Q: What does HSE06 ΔSCF on r2SCAN+rVV10 geometries give for a Hf atom (in C11H22HfN3; bonded to 3 N and 5 C, and to N of the surface) of reacted HfCp(NMe2)3 (split into C11H22HfN3 (on N and Si) and H (on N)) on clean (0001) surface of β-Si3N4 (adsorbed at a surface density of 0.67 × 10¹⁴ per cm²) (remark: not checked against measurements; the surface is metastable, as it has a lower form; other products may be lower; less sure for a transition metal in a compound)?
A: The core-level Hf 4f7/2 binding-energy shift (relative to Hf bonded to 3 N and 5 C in gaseous HfCp(NMe2)3) is 1.70 eV.

Task: estimate the PBEsol ΔSCF on r2SCAN+rVV10 geometries result for an As atom (bonded to 3 H, and to Al of the surface) of intact adsorbed AsH3 on bare, unpassivated (10-10) AlN (adsorbed at a surface density of 1.08 × 10¹⁴ per cm²) (remark: its lab check passed, but had no case like this; its calibration, in a metal, may not carry over; at best metastable, as a reacted form is lower).
Answer: core-level As 3d5/2 binding energy (from the vacuum level of the adsorbate-free surface, calibrated to one measured line) 48.34 eV

Q: What does RPBE//r2SCAN+rVV10 give for HF-covered tetragonal SrTiO3(001), SrO-terminated, at 5.0 HF per nm², starting from the bare surface (1.21 nm² surface cell) (remark: a rebuilt layer, which a real surface needn't reach)?
A: The shift of the vacuum level from the unmodified surface (against the potential deep in the slab) is 2.51 eV.

Task: estimate the RPBE on r2SCAN geometries result for Li in solid solution in cubic Mo3Si (space group Pm-3n) (Δμi ≤ 0 and vacancy E_f ≥ 0 as the only bounds on the rich limits, no limits from other compounds) (remark: not checked against measurements).
Answer: equilibrium activation energy of diffusion as an interstitial, from its most stable site (Mo-rich) 4.70 eV and equilibrium activation energy of diffusion as an interstitial, from its most stable site (Si-rich) 4.73 eV

Task: estimate the r2SCAN result for V segregated at the Σ9 (114)[1-10] symmetric tilt grain boundary in bcc Mo (Mo substitutional site, 3.6 Å off the boundary plane, 1 solute/0.84 nm²) (remark: this method missed its lab check).
Answer: segregation energy from a substitutional site in bulk Mo (negative if bound) 0.10 eV

Q: What does DLPNO-CCSD(T)/CBS//B3LYP-D4 plus ωB97M-V/SMD solvation give for the aqueous cleavage of the Si-O bond of Si(CH3)3-OH (a cluster model of a low-k organosilicate) by OH⁻ (3 further explicit waters, etchant at 1 mol/L, associative path) (remark: this method missed its lab check)?
A: The Gibbs energy of the reactant complex relative to the separated reactants (25 °C) is 3.8 kJ/mol, the Gibbs energy of the first transition state relative to the separated reactants (Si-O forms, 25 °C) is 76.2 kJ/mol, the Gibbs energy of the intermediate relative to the separated reactants (adduct, 25 °C) is 61.2 kJ/mol, the Gibbs energy of the second transition state relative to the separated reactants (Si-O breaks, 25 °C) is 79.0 kJ/mol and the Gibbs energy of the product complex relative to the separated reactants (25 °C) is 4.6 kJ/mol.

Q: What does binary-encounter-Bethe (BEB) theory on Hartree-Fock orbitals with an ωB97M-V threshold give for gaseous ScCl (name: scandium monochloride) (remark: not checked against measurements; its ionization threshold is unsure; a ground state's spin is unsure; spin-contaminated)?
A: The total electron-impact ionization cross section at 10 eV is 1.47 Å².

Q: What does HISS give for the complex formed by an As-site vacancy and Be at the Ga position in zinc-blende GaAs (space group F-43m) (overall spin moment 1 μB when the defect charge is -1, 0 μB when it is -2) (remark: one charge is never the lowest (negative U); the pair isn't bound at some charges; one vibration describes it poorly; such values missed their lab check)?
A: The Huang Rhys factor (charge -1, from the geometry of charge -2) is 54, the effective phonon energy (charge -1, along the -1/-2 configuration coordinate) is 10 meV, the Huang Rhys factor (charge -2, from the geometry of charge -1) is 41, the effective phonon energy (charge -2, along the -1/-2 configuration coordinate) is 14 meV and the emission width at 0 K (hole capture at charge -2) is 0.13 eV.